{"formula": "C", "sg": "Fd-3m", "case": "interstitial Ag", "xc": "DD-RSH-CAM", "remark": "a lower state may be missing; not converged with the cell's size; less sure for a partly filled d or f shell; this method missed its lab check", "(0/+1) thermodynamic transition level above the valence band edge [eV]": 2.38, "(0/+1) thermodynamic transition level below the conduction band edge [eV]": 3.18, "(-1/0) thermodynamic transition level above the valence band edge [eV]": 3.81, "(-1/0) thermodynamic transition level below the conduction band edge [eV]": 1.75}